Simulation summary

DFT-r2SCAN gives a single additional Li atom in tantalum diboride (TaB2) (space group P6/mmm, #191) (in a B site, the original B pushed off it) a magnetic moment of Li of 0 μB, a relaxation volume of 15.2 Å³ and a shortest Li-B distance of 1.93 Å. DFT-r2SCAN gives Li diffusion via vacancies in vanadium aluminum carbide (V2AlC) (space group P63/mmc, #194) (Al-site substitutional–vacancy pair, vacancy also on the Al site) a magnetic moment of Li (in the lowest state) of 0 μB, a relaxation volume (in the lowest state) of 0.2 Å³, a shortest Li-V distance (in the lowest state) of 2.74 Å and a shortest Li-Al distance (in the lowest state) of 2.82 Å.